First-principles data

compound & symmetry & system & method & surface energy per unit area [J/m^2] \\
\hline
Cs$_2$Mg$_2$O$_{12}$S$_3$ & P2$_1$3 & (100) surface & r2SCAN & 0.62 \\